Pca2₁ HfO2 with 6.25% Si on the cation sites, (111) thin film, +1% epitaxial strain, one Hf30Si2O64 SQS supercell, lowest unconstrained path found for ferroelectric switching of 32 f.u. by r²SCAN+rVV10 (remark: the saddle is unconfirmed) -> volume per cation site (at the transition state) 32.98 Å³, calculated band gap (at the transition state) 5.01 eV